Computed values

AlGaInN4Sc [No. 6] / PET-OMat-S (machine-learned potential) / compression modulus: 150 GPa
BaCuScSe3 [No. 63], +3% [100] uniaxial strain / DFT-r2SCAN / lattice constant a: 4.187 Å / unit-cell parameter b: 13.76 Å / cell length c: 10.22 Å / ρ_calc: 5.442 g/cm³ / mean NN distance: 2.621 Å / smallest first-neighbour distance of scandium: 2.711 Å